AlGa5PAs2Sb3 in Cm, #8 | mBEEF (remark: doubtful: it includes the strain energy of another functional's geometry) | formation energy referenced to the Cm phases of Ga6PAs2Sb3 and Al6PAs2Sb3: 10.55 meV atom⁻¹
Al3Ga3PAs2Sb3 in Cm | mBEEF (remark: doubtful: it includes the strain energy of another functional's geometry) | formation energy referenced to the Cm phases of Ga6PAs2Sb3 and Al6PAs2Sb3: 20.45 meV atom⁻¹